Calculated properties

NiN₂O₂F₄ (Pnnm) was studied in r²SCAN+rVV10, where its shear elastic modulus equals 18 GPa and its Young's modulus equals 47 GPa. Au₂AgGa (Pmmn) was studied in r2SCAN meta-GGA, where its mass density equals 13.82 g/cm³, its energy relative to competing phases equals 74 meV per atom, its E_coh equals 3.21 eV atom⁻¹ and its total DOS at the Fermi energy equals 0.29 per eV per atom. Cu₂NiWS₅ (I4̄2m) was studied in r²SCAN+rVV10, where its calculated band gap equals 0.00 eV. Within r2SCAN meta-GGA, TiV₅ZnGa (Cmmm) is found to have a maximum on-site magnetic moment of 1.31 μB, a μ0M of 0.00 T, a Fermi-level spin polarization magnitude of 0.00 % and a lowest energy among non-FM spin configurations, referenced to FM of -54 meV per magnetic atom.